DFT results

| Compound | Symmetry | Case | Functional | Remark | Common logarithm of the diffusion constant in m² s⁻¹ at 100 °C | Common logarithm of the diffusion constant in m² s⁻¹ at 400 °C | Common logarithm of the diffusion constant in m² s⁻¹ at 800 °C | Effective activation energy of diffusivity, −k_B d(ln D)/d(1/T), at 400 °C [eV] | log₁₀ of the diffusivity prefactor in m²/s at 400 °C |
|---|---|---|---|---|---|---|---|---|---|
| trinickel silicide (Ni3Si) | #221 | S diffusing interstitially | r2SCAN + harmonic transition-state theory | not checked against measurements; the small cell strains the interstitial, raising its energy; the small cell strains the saddle, raising its energy; one hop wasn't confirmed by a DFT saddle, so a barrier may be higher; most of the impurity would be trapped at vacancies, so a measured diffusivity would be lower | -13.2 | -10.3 | -9.1 | 0.45 | -6.9 |